Calculated properties

We ran rev-vdW-DF2 on HCO adsorbed on Al-terminated NiAl(100) and found that its shortest interfacial C–Al bond, adsorbate C to surface Al is 2.04 Å, its shortest interfacial O–Al bond, adsorbate O to surface Al is 1.90 Å, its internal C-H bond length of the adsorbate is 1.10 Å and its internal C-O bond length of the adsorbate is 1.54 Å.
When CN adsorbed on the Al-terminated Ni2Al3(10-11) surface is calculated with rev-vdW-DF2, the shortest interfacial C–Al bond, adsorbate C to surface Al is 1.98 Å, the shortest interfacial N–Al bond, adsorbate N to surface Al is 1.91 Å and the internal C-N bond length of the adsorbate is 1.32 Å.